Simulation summary

When a C atom (in C3H8AlO2; bonded to H, O and 2 C) of the adsorbed product of the step O-AlMe(OiPr)* + H2O → O-Al(OH)(OiPr)* + CH4 (earlier: AlMe2(OiPr) monomer binds at O-H and loses Me as CH4) on hydroxylated (0001) slab of hexagonal La<sub>2</sub>O<sub>3</sub> (OH coverage: 10.0 nm⁻²) (adsorption density 0.83 nm⁻²) is calculated with r2SCAN ΔSCF on r2SCAN+rVV10 geometries (remark: not checked against measurements; one of several forms of this termination; the surface is metastable, as it has a lower form; the product may have lower forms; a little less sure, as it converged slowly), the C 1s XPS chemical shift vs. C bonded to H, O and 2 C in gaseous dimethylaluminium isopropoxide is -1.43 eV and the core-hole screening contribution to the C 1s shift relative to C bonded to H, O and 2 C in gaseous dimethylaluminium isopropoxide is -0.96 eV.

When a C atom (in C2H6InO; bonded to 2 H, C and In) of the adsorbed product of the step O-InEt2* + H2O → O-InEt(OH)* + C2H6 (earlier: InEt3 binds at O-H and loses Et as C2H6) on hydroxylated (0001) slab of wurtzite ZnO (bridging OH: 5.6 nm⁻²) (adsorption density 0.92 nm⁻²) is calculated with r2SCAN ΔSCF on r2SCAN+rVV10 geometries (remark: not checked against measurements; the slab has an unscreened polarization field; the product may have lower forms), the core-level C 1s binding-energy shift (relative to C bonded to 2 H, C and In in gaseous InEt3) is -1.54 eV, the initial-state part of the C 1s shift (relative to C bonded to 2 H, C and In in gaseous InEt3) is -0.54 eV and the final-state (screening) part of the C 1s shift (relative to C bonded to 2 H, C and In in gaseous InEt3) is -1.00 eV.

We ran r2SCAN ΔSCF on r2SCAN+rVV10 geometries on a C atom (in a molecule with no bond to the surface; bonded to 2 O and C) of intact adsorbed EtCOOH on dimerized Si(100) (2×1) fully covered by OH/H pairs, one per dimer, with the OH groups in line along one side of the row (adsorption density 0.85 nm⁻²) (remark: not checked against measurements; the surface is metastable, as it has a lower form; at best metastable, as a reacted form is lower; less sure, as electrons probably drifted into a level that the hole pulls down) and found that its C 1s CLS vs. C bonded to 2 O and C in gas-phase propionic acid is -1.44 eV and its final-state (screening) part of the C 1s shift (relative to C bonded to 2 O and C in gaseous EtCOOH) is -1.73 eV.

We ran PBEsol ΔSCF on r2SCAN+rVV10 geometries on a C atom (bonded to 3 H and N; one of 8 alike) of intact adsorbed Sn(NMe2)4 on clean Ge(100)-p(2×2) with buckled dimers (adsorption density 0.78 nm⁻²) (remark: not checked against measurements; at best metastable, as a reacted form is lower; less sure, as electrons probably drifted into a level that the hole pulls down) and found that its C 1s core-electron binding energy shift (ΔCEBE) relative to C attached to 3 H and one N in gaseous Sn(N(CH3)2)4 is 0.02 eV.

When a C atom (in C5HF6O2; bonded to 3 F and C; one of 2 alike) of reacted hexafluoroacetylacetone (enol) (split into C5HF6O2 (on Hf) and H (on O)) on aminated m-HfO<sub>2</sub>(001) (3.8 μ-NH<sub>2</sub> nm⁻², 3.8 μ-OH nm⁻²) (adsorption density 0.95 nm⁻²) is calculated with HSE06 ΔSCF on r2SCAN+rVV10 geometries (remark: not checked against measurements; the surface is metastable, as it has a lower form; other products may be lower; less sure, as electrons probably drifted into a level that the hole pulls down), the C 1s chemical shift relative to C bonded to 3 F and C in gas-phase Hhfac, mean of 2 such atoms is -2.09 eV.

We ran r2SCAN ΔSCF on r2SCAN+rVV10 geometries on a C atom (bonded to 3 H and N; C-N 1.46 Å) of intact adsorbed ZrCp(NMe2)3 on amorphous InGaZnO4 with 6.9 OH per nm² (coverage 0.86 per nm²) (remark: not checked against measurements; one small patch, and a learned potential made the glass; the surface is metastable, as it has a lower form; at best metastable, as a reacted form is lower) and found that its ΔBE(C 1s) relative to C bound to 3 H and N in CpZr(NMe2)3 vapor is -1.25 eV and its initial-state part of the C 1s shift (relative to C bonded to 3 H and N in gaseous ZrCp(NMe2)3) is 0.16 eV.

We ran HSE06 ΔSCF on r2SCAN+rVV10 geometries on a C atom (bonded to N and 3 C; one of 2 alike) of intact adsorbed W(NtBu)2(NMe2)2 on non-crystalline Al<sub>2</sub>O<sub>3</sub> carrying 7.2 OH per nm² of surface (adsorption density 0.45 nm⁻²) (remark: not checked against measurements; one small patch, and a learned potential made the glass; the surface is metastable, as it has a lower form; at best metastable, as a reacted form is lower) and found that its core-level C 1s binding-energy shift (relative to C bonded to N and 3 C in gaseous W(NtBu)2(NMe2)2) is 0.10 eV.

When a C atom (bonded to 3 H and N; one of 8 alike) of intact adsorbed Zr(NMe2)4 on α-cristobalite SiO2(101) with 4.9 F per nm² (coverage 0.61 per nm²) is calculated with PBEsol ΔSCF on r2SCAN+rVV10 geometries (remark: not checked against measurements; at best metastable, as a reacted form is lower), the C 1s CLS relative to gas-phase Zr(NMe2)4 reference (C bonded to 3 H and N, mean over 8 atoms) is 0.49 eV.

When a C atom (bonded to 3 H and N; one of 8 alike) of intact adsorbed Ti(NMe2)4 on NH<sub>2</sub>/NH-terminated a-Si<sub>3</sub>N<sub>4</sub> (4.3 NH<sub>2</sub> nm⁻², 4.3 NH nm⁻²) (adsorption density 0.86 nm⁻²) is calculated with HSE06 ΔSCF on r2SCAN+rVV10 geometries (remark: not checked against measurements; one small patch, and a learned potential made the glass; the surface is metastable, as it has a lower form; partly dissociated, with a bond stretched by over 18%; a bond of the surface opens), the shift of the C 1s binding energy relative to C bonded to 3 H and N in gaseous Ti(NMe2)4, mean over 8 alike atoms is -0.82 eV.

We ran PBEsol ΔSCF on r2SCAN+rVV10 geometries on a C atom (bonded to 3 H and C; C-C 1.51 Å) of intact adsorbed (3-aminopropyl)triethoxysilane on pristine Ru(0001) (adsorption density 0.63 nm⁻²) (remark: not checked against measurements; a charge-transfer final state, so the main line may lie higher) and found that its core-level C 1s binding-energy shift (relative to C bonded to 3 H and C in gaseous APTES, after adding the adsorbate-free surface's work function) is 1.31 eV.

When a C atom (bonded to O and 2 C, and to O of the surface) of intact adsorbed hexafluoroacetylacetone (enol) on bare bixbyite In2O3(111) (coverage 0.56 per nm²) is calculated with r2SCAN ΔSCF on r2SCAN+rVV10 geometries (remark: not checked against measurements), the C 1s binding energy shift relative to C bonded to O and 2 C in gas-phase Hhfac (heavy-atom neighbors at 1.23, 1.43 and 1.54 Å) is -0.89 eV, the initial-state part of the C 1s shift (relative to C bonded to O and 2 C in gaseous Hhfac, 1.23, 1.43 and 1.54 Å from its heavy neighbours) is 0.34 eV and the final-state (screening) part of the C 1s shift (relative to C bonded to O and 2 C in gaseous Hhfac, 1.23, 1.43 and 1.54 Å from its heavy neighbours) is -1.23 eV.

We ran PBEsol ΔSCF on r2SCAN+rVV10 geometries on a C atom (bonded to 3 H and C; one of 9 alike) of intact adsorbed Ta(NtBu)(NEt2)3 on pristine Ir(111) (adsorption density 0.63 nm⁻²) (remark: not checked against measurements; a charge-transfer final state, so the main line may lie higher) and found that its core-level C 1s binding-energy shift (relative to C bonded to 3 H and C in gaseous Ta(NtBu)(NEt2)3, a mean over 9 such atoms, after adding the adsorbate-free surface's work function) is 0.44 eV.

We ran HSE06 ΔSCF on a C atom (bonded to 3 Si at 1.80 to 1.82 Å; 1.9 Å from the defect's centre; 3.4 Å into the 4H-SiC from the interface at the C face (000-1) of 4H-SiC) at interstitial H (charge -1; 2.1 Å into the 4H-SiC from the interface at the C face (000-1) of 4H-SiC) in a stack of nitrogen-containing SiO<sub>2</sub> on the ±(0001) surfaces of 4H-SiC (remark: atoms' shifts narrowly missed their lab check; one small model of the interface) and found that its C 1s XPS chemical shift from the mean binding energy in the defect-free 4H-SiC interior is -1.85 eV.

When a C atom (bonded to 2 H, and to 3 Mo of the surface) of intact adsorbed CH2 on bare Mo(110) (coverage 0.89 per nm²) is calculated with r2SCAN ΔSCF on r2SCAN+rVV10 geometries (remark: not checked against measurements), the C 1s BE shift from C with 4 bonded H neighbors in CH<sub>4</sub> vapor (WF of the adsorbate-free surface added) is -2.86 eV, the initial-state C 1s binding energy shift (vs. C bound to 4 H in gaseous CH<sub>4</sub>, work function of the adsorbate-free surface added) is 1.89 eV and the final-state (FS) term of the C 1s CLS (ref. C bound to 4 H in CH<sub>4</sub> gas, adsorbate-free surface WF added) is -4.75 eV.

When a C atom (in C2H5; bonded to 3 H and C, and to Zr of the surface) of the adsorbed product of the step ZnEt* → Zn* + Et* (earlier: ZnEt2 dissociates at its bond to Et) on bare (-111) surface of monoclinic ZrO<sub>2</sub> (adsorption density 0.75 nm⁻²) is calculated with HSE06 ΔSCF on r2SCAN+rVV10 geometries (remark: not checked against measurements; the product may have lower forms), the C 1s XPS binding-energy shift relative to C bonded to 3 H and C in gaseous diethylzinc (DEZ) is -0.81 eV.

We ran PBEsol ΔSCF on r2SCAN+rVV10 geometries on a C atom (bonded to H and 2 C, and to Ru of the surface; one of 4 alike) of intact adsorbed CpH on bare RuAl(110) (coverage 1.00 per nm²) (remark: not checked against measurements) and found that its core-level C 1s binding-energy shift (relative to C bonded to H and 2 C in gaseous CpH, a mean over 4 such atoms, after adding the adsorbate-free surface's work function) is -1.62 eV.